Computed values

Within PBEsol on HSE06 geometries, In on Hf's site in HfO2 (Pca21) (charge +1, spin 1, about C1 symmetry, nucleus: Hf with 7 O at 2.03 to 2.18 Å, 3.16 Å from the atom with the most spin) (remark: a lower, rearranged state exists; the electron may be partly the host's own) is found to have a net spin on the atom (in its Voronoi cell) of -0.015 electrons.
Within r2SCAN on HSE06 geometries, a Mg dopant on a Si site in 4H-CSi (4H polytype, charge -1, spin 1/2, on the quasi-cubic site of Si, about Cs symmetry, nucleus: C with 4 Si at 1.87 to 1.90 Å, 6.4 Å from the atom with the most spin, mean of 2 alike) is found to have a net spin on the atom (in its Voronoi cell) of 0.025 electrons.